DFT results

ordered W0.5Mo0.5(010) in Cmmm (4.4 Å thick layer) was studied in rev-vdW-DF2, where its density of states within about 0.2 eV of the Fermi energy equals 1.072 states/eV per atom.
NbReSi(10-10) in P-62m (5.9 Å thick layer) was studied in DFT (PBEsol), where its density of states within about 0.2 eV of the Fermi energy equals 1.006 states/eV per atom.
Co2NiSi6 in P-3m1 was studied in DFT (LDA), where its density of states within about 0.2 eV of the Fermi energy equals 0.228 states/eV per atom.
Within vdW-DF-cx, a sheet of NbSSe in R3m (4 layers) is found to have a density of states within about 0.2 eV of the Fermi energy of 0.911 states/eV per atom.
Within r2SCAN+SOC, Zr2CN(110) in P4/mmm (9.2 Å thick layer) is found to have a density of states within about 0.2 eV of the Fermi energy of 0.185 states/eV per atom.
Within DFT (LDA), NbNiSi in F-43m is found to have a density of states within about 0.2 eV of the Fermi energy of 0.898 states/eV per atom and a ⟨vF⟩ of 3.231 10⁵ m/s.
Within DFT (r2SCAN), PtAgCuZn(110) in Pmm2 (11.2 Å thick layer) is found to have a density of states within about 0.2 eV of the Fermi energy of 0.358 states/eV per atom.
Cd(101) in I4/mmm (13.9 Å thick layer) was studied in DFT (r2SCAN), where its density of states within about 0.2 eV of the Fermi energy equals 0.388 states/eV per atom.
Within DFT (PBE), Zintl phase NaIn is found to have a density of states within about 0.2 eV of the Fermi energy of 0.266 states/eV per atom and a ⟨vF⟩ of 7.378 10⁵ m/s.
alpha-WP2(100) (3.7 Å thick layer) was studied in DFT (r2SCAN) (remark: doubtful), where its density of states within about 0.2 eV of the Fermi energy equals 0.381 states/eV per atom.
Within RPBE, V2RuCoSi2(100) in Pmn21 (5.5 Å thick layer) is found to have a density of states within about 0.2 eV of the Fermi energy of 1.119 states/eV per atom.
The (10-10) surface of α-Ta2C in P-3m1 (8.0 Å film) was studied in optB86b-vdW, where its density of states within about 0.2 eV of the Fermi energy equals 0.868 states/eV per atom.
Within revPBE, bcc W(110) (9.0 Å thick layer) is found to have a density of states within about 0.2 eV of the Fermi energy of 0.727 states/eV per atom.
Within DFT (PBEsol), MnZn(110) in Pm-3m (8.3 Å thick layer) is found to have a density of states within about 0.2 eV of the Fermi energy of 0.905 states/eV per atom, a degree of spin polarisation around EF of -60.35 % and a largest atomic spin magnetic moment of 3.329 μ_B.
CSi7 in Cm was studied in DFT (PBEsol), where its density of states within about 0.2 eV of the Fermi energy equals 0.070 states/eV per atom.
Within DFT (LDA), the (110) surface of MoPAs in Cmc21 (12.4 Å film) is found to have a density of states within about 0.2 eV of the Fermi energy of 0.511 states/eV per atom.
Within DFT (LDA), MoCu2Al(110) in P4/mmm (7.9 Å thick layer) is found to have a density of states within about 0.2 eV of the Fermi energy of 0.480 states/eV per atom.
A (001) film of CuAl4 (t_film ≈ 12 Å, surface ∥ parent {311}_cubic) was studied in PBE+D3(BJ), where its density of states within about 0.2 eV of the Fermi energy equals 0.392 states/eV per atom.
Within DFT (r2SCAN), the (11-20) surface of Cs2TiPCl in P-6m2 (8.5 Å film) is found to have a density of states within about 0.2 eV of the Fermi energy of 0.198 states/eV per atom, a degree of spin polarisation around EF of 64.54 % and a largest atomic spin magnetic moment of 1.391 μ_B.
2H-VS2 in P63/mmc was studied in vdW-DF, where its density of states within about 0.2 eV of the Fermi energy equals 0.391 states/eV per atom, its degree of spin polarisation around EF equals -39.82 % and its largest atomic spin magnetic moment equals 0.801 μ_B.
Within DFT (PBEsol), a (001) film of AuO2 (thickness ≈ 7 Å, Cu substituted for the outermost Au) is found to have a density of states within about 0.2 eV of the Fermi energy of 1.764 states/eV per atom.
Within DFT (PBEsol), L12 Ni3Fe(111) (6.0 Å thick layer) (remark: doubtful) is found to have a density of states within about 0.2 eV of the Fermi energy of 0.984 states/eV per atom and a degree of spin polarisation around EF of -52.76 %.
Within AM05, CoNiSi4(11-20) in R-3m (7.5 Å thick layer) is found to have a density of states within about 0.2 eV of the Fermi energy of 0.558 states/eV per atom.
B2 CoTi(110) in Pm-3m (10.5 Å thick layer) was studied in DFT (r2SCAN) (remark: doubtful), where its density of states within about 0.2 eV of the Fermi energy equals 0.612 states/eV per atom, its degree of spin polarisation around EF equals 35.17 % and its largest atomic spin magnetic moment equals 1.346 μ_B.